According to DFT-LDA, Sr-doped rock-salt CaO (4 Sr replacing Ca in 16 formula units) (one quasi-random cell, stress-free, space group Fmm2) (remark: not checked against measurements) has a calculated band gap of 3.2 eV.